Computed values

Task: estimate the r²SCAN+U result for Ti2In3FeO10 (space group P2_1, monoclinic).
Answer: volume 11.4 Å³/atom

Task: estimate the HSE06 result for NbTlO4 (space group P2/c, monoclinic).
Answer: computed least direct gap 3.68 eV

Q: What does r²SCAN give for a (10-11)-oriented surface of Zn3RuCa2 (space group R-3m, rhombohedral)?
A: The work function is 2.68 eV.

Q: What does r²SCAN give for the (100) surface of CaIn5O8 (space group P4332)?
A: The adsorption energy of whole H2 in r2SCAN is -0.09 eV.

Q: What does RPBE give for a (101)-oriented surface of MoYC2 (space group Pnma, orthorhombic) (slab: large)?
A: The adsorption energy of H by RPBE is -0.99 eV.

Task: estimate the r²SCAN result for a (110)-oriented surface of ordered Hf0.5Zr0.5C (space group P4/mmm, tetragonal).
Answer: adsorption energy of whole H2 in r2SCAN -0.13 eV

When Bi2Te3 (R-3m) is measured, the band gap is 0.15 eV (0 K).
Task: estimate the G0W0@r²SCAN result for rhombohedral Bi2Te3 (space group R-3m, rhombohedral).
Answer: computed band gap by G0W0 0.89 eV

Q: What does the study of a defect (r²SCAN+rVV10, against HSE06's band edges) give for interstitial fluorine (F_i) in In2Te5(I)?
A: The defect's formation energy in mid-gap, under the growth that favours it is 0.59 eV and the interstitial's formation energy in mid-gap, from its element is -2.83 eV.

Q: What does r²SCAN give for Mo5Nb2Ti5 (space group C2/m, monoclinic)?
A: The density is 7.69 g/cm³, the energy above competing phases is 10 meV/atom, the cohesive energy is 5.47 eV/atom and the states at Fermi level is 0.96 per eV per atom.

Q: What does r²SCAN+rVV10 give for Nb3CrSe10 (space group Cm, monoclinic) (remark: the magnetic order is undecided)?
A: The net moment is 0.18 μB/atom.

Q: What does r²SCAN+rVV10 give for MoTa2S6 (space group P6_3/m, hexagonal)?
A: The net moment is 0.00 μB/atom.

Q: What does r²SCAN+rVV10 give for a (100)-oriented surface of ordered InSb0.5As0.5 (space group P-4m2, tetragonal)?
A: The surface energy is 0.59 J/m2.